With transition-state theory on optB88-vdW//r2SCAN+rVV10, we obtain for the reaction HfCp(NMe2)3 → Hf(C5H5)(NMe2)2* + NMe2* (HfCp(NMe2)3 = (cyclopentadienyl)tris(dimethylamido)hafnium) at a full inhibitor layer of ethanol (bound by EtOH → C2H5O* + ½ H2; 4.7 per nm²) on clean Cu(111) surface (1.48 nm² cell, gas at 10 Pa) (remark: not checked against measurements; a surface atom is drawn up, over an unknown barrier; an unconfirmed saddle; includes a rearrangement of the surface; the inhibitors move aside, over an unknown barrier; with estimated vibrations) a log10 of the rate constant from the adsorbed state in s⁻¹ at 250 °C of -0.7.
With ωB97M-V//ωB97X-D3(BJ), we obtain for gaseous ZrCl(OtBu) (name: (tert-butoxo)chlorozirconium) (remark: not checked against measurements; a ground state's spin is unsure) an IE_ad of 6.21 eV.
Calculations on the reaction MoO2Br2* + Si* → MoO2Br* + SiBr* on the Mo(110) surface with RPBE//rev-vdW-DF2 (remark: this method puts whole depositions too far uphill) yield a ΔE_rxn (species adsorbed separately) of 0.35 eV.
Calculations on the model's 14 Hf atoms bonded to six O in the amorphous HfO2 in a stack of amorphous HfO2 on amorphous Al2O3 with PBEsol on HSE06 geometries (remark: atoms' shifts narrowly missed their lab check; one small model of the interface; the frozen core made Hf's shifts 21% too large in test molecules) yield a mean initial-state Hf 4f BE shift vs. the mean line inside the a-HfO2 of -0.04 eV, a minimum initial-state Hf 4f core-level shift relative to the mean line inside the amorphous HfO2 of -0.37 eV and a max initial-state ΔEB(Hf 4f) relative to the average EB inside the amorphous HfO2 of 0.20 eV.